First-principles data

Mn2SSe in P3m1 was studied in HSE06 (remark: not the ground state), where its magnetic moment per atom equals 2.50 μB per atom.